First-principles data

Calculations on Pd3Si (space group #140) with r2SCAN yield a mass density of 10.09 g/cm³, an E_coh of 4.77 eV atom⁻¹ and a N(EF) of 0.158 per eV per atom. When Pd3Si (cementite (D011), Pnma) is measured, the density is 10.12 g/cm³ (calculated from X-ray cell). Calculations on PtPdMgLi (space group #216) with r2SCAN yield a formation energy from the elements of -0.67 eV atom⁻¹. Calculations on PbB4O7 (lead tetraborate) (space group #31) with G0W0@r2SCAN (with r2SCAN's spin-orbit coupling added) yield a calculated min. direct gap (G0W0, incl. SOC) of 6.72 eV and a calculated difference between the direct and fundamental band gaps (G0W0+SOC) of 0.59 eV. Calculations on AcB3S6 (space group #146) with r2SCAN yield a calculated lowest direct bandgap of 3.25 eV. With r2SCAN+rVV10, averaged at 300 K, we obtain for Nb2O3Br4 (space group C2) an average effective mass of holes of 1.95 m_0. With HSE06, we obtain for WZnN2 (space group #186) a calculated band gap Eg of 0.59 eV. Calculations on NaGeNbO5 (space group P21/c) with r2SCAN, of the electrons alone, at long wavelengths yield a n_max − n_min of 0.111 and a refraction index of 1.954. With r2SCAN, we obtain for UBa2Na2O2S4 (space group #2) a static dielectric constant ε0 of 12.8. With r2SCAN, we obtain for Mg2AsI (space group R-3m) a mass density of 3.85 g/cm³, a ΔE vs. competing phases of 24 meV atom⁻¹ and an E_coh of 2.82 eV atom⁻¹. Calculations on SnAlIrSc6 (space group #174) with r2SCAN yield a magnetization M of 0.26 μ_B/atom. With r2SCAN+rVV10, we obtain for Zr3O (space group R32) a calculated band gap Eg of 0.00 eV. Calculations on Ga2Ni (space group #225) (wavelength: 800, thickness: 10) with PBE, for the best-conducting or the mean polarisation yield an energy ħω_pl of the lowest plasma resonance (highest-conductivity or mean polarisation) of 14.26 eV. Calculations on Al4As2O9 (space group #55) with r2SCAN yield an average volume per atom of 11.3 Å3/atom. Calculations on NdOs2B2 (space group Fddd) with PBEsol yield a non-f band gap (PBEsol, valence from the Hubbard-I limit) of 0.0 eV. With DD-RSH-CAM with spin-orbit coupling, we obtain for BiBr3 (bismuth bromide) (space group #12) an offset of the lowest direct gap above the band gap calculated with DD-RSH-CAM of 0.00 eV. Calculations on SrAc2Te7 (space group Cmmm) with r2SCAN+rVV10, from the optical spectrum yield a Drude plasma energy ħω_p of 5.06 eV.